When vacancy-ordered double perovskite rubidium hexabromostannate is calculated with PBEsol, the heat of formation is -1.4 eV/atom.

We ran PET-OMAD-S (machine-learned potential) on a freestanding sheet of orthorhombic ordered Sn0.5Ge0.5S (space group Pmc21) (1 layer) (remark: doubtful: it includes the strain energy of another functional's geometry) and found that its heat of formation is -0.3 eV/atom.

When monoclinic W2MoS3Se3 (space group Cm) is calculated with optB88-vdW (remark: doubtful: it includes the strain energy of another functional's geometry), the heat of formation is -0.8 eV/atom.

When Bi6Sb2SeSTe10 (space group P1) is calculated with r²SCAN+D3(BJ)-ATM (remark: doubtful: it includes the strain energy of another functional's geometry), the heat of formation is -0.2 eV/atom.